Formula, Space group, Case, Method, Remark, Result
B1 lead selenide, -, lead interstitial (Pb_{i}), DD-RSH-CAM, further charges may be stable, transition level above valence band (+2/+1) 0.53 eV; transition level below conduction band (+2/+1) 0.00 eV; transition level above valence band (+1/0) 0.53 eV; transition level below conduction band (+1/0) 0.00 eV
(011)-oriented Ba6Ge5N2 surface, Pmmn, "outermost layer a half layer of Ba, subsurface Ge", r²SCAN, -, surface energy 0.7 J/m2
orthorhombic silicon diselenide, -, -, r²SCAN+rVV10, -, nearest neighbours (Si–Se) 2.28 Å
thallium bismuth telluride, R-3m, "neutral vacancy on the thallium sublattice (V_{Tl}), at the Tl-rich extreme", r²SCAN+rVV10, -, unrelaxed formation energy 1.12 eV
(10-10)-oriented LuAgSn surface, P-62m, "outermost layer a half layer of LuAgSn, subsurface Ag", r²SCAN, -, outer atoms move out from slab middle (Ag) -0.33 Å; outer atoms move out from slab middle (Sn) 0.36 Å; outer atoms move out from slab middle (Lu) -0.19 Å
PrNi2In, Pmma, "(100) surface, ending in PrNiIn over Ni", r²SCAN, -, work function 3.3 eV
B2CS, I-42d, "nitrogen incorporated on the sulfur sublattice (N_{S}), in the growth limit that most favours this defect", r²SCAN with HSE06 band edges, -, formation energy with Fermi level in mid gap 1.55 eV
(11-2)-oriented Lu5Ru2O12 surface, C2/m, "outermost layer O, subsurface RuO4", r²SCAN, -, surface energy 1.1 J/m2
(130)-oriented Sc6GeS4 surface, Cmcm, "outermost layer a half layer of ScGe, subsurface Sc", r²SCAN, -, tensile surface stress averaged over directions 1.6 N/m
NaCl-type scandium monosulfide, -, dilute niobium incorporated on the scandium sublattice (Nb_{Sc}), r²SCAN, -, heat of solution at saturation 1.81 eV; change of volume -2.1 Å³ per solute atom
X1-LSO, -, "magnesium incorporated on the lutetium sublattice (Mg_{Lu}), site 4e, (x, y, z) = (0.03, 0.12, 0.23), μ limit with the lowest defect E_form", r²SCAN with HSE06 band edges, further charges may be stable, formation energy with Fermi level at valence band top (charge +1) 2.04 eV; formation energy with Fermi level at valence band top (charge 0) 1.94 eV; formation energy with Fermi level at valence band top (charge -1) 2.91 eV
(21-34)-oriented Y3AlO6 surface, R-3, "outermost layer Y2O3, subsurface YO3", r²SCAN, -, outer atoms move out from slab middle (O) -0.10 Å; outer atoms move out from slab middle (Y) -0.30 Å
Sr2InNbO6, P21/c, "(001) surface, ending in 2 O over InNb, from the bulk band edges", HSE, -, electron affinity 1.7 eV
WTaB, I4/mcm, random substitutional alloy, r²SCAN, "The cell didn't keep the structure that is given, since the atoms of one kind of site moved 0.20 Å together, so its values are those of a distorted form", mixing energy -35.3 meV/atom; interaction parameter -0.212 eV per shared site; density 16.15 g/cm³; volume above Vegard's law -0.3 %
(110)-oriented Ag2In2SeS3 surface, C2, "outermost layer Ag, subsurface S and Ag, from the bulk band edges", HSE, -, ionization energy 6.3 eV
(100)-oriented Na2Pd(NO3)4 surface, P2_1/c, "outermost layer O, subsurface O and N", r²SCAN, -, surface energy 0.1 J/m2